CCSD(T) with measured sublimation enthalpies run on the reaction WF6(g) + 6 SiH(CH3)3(g) → W(s) + 6 SiF(CH3)3(g) + 3 H2(g) finished: reaction enthalpy at 298 K = -6.95 eV